Calculated properties

## hexagonal Sn$_3$Mn$_6$MgGe$_3$ in P$\bar{6}$m2
DFT (LDA) results
remark: doubtful: it includes the strain energy of another functional's geometry
energy of mixing from MgMn6Sn6 and MgMn6Ge6 in the P6/mmm structure: 29.79 meV/atom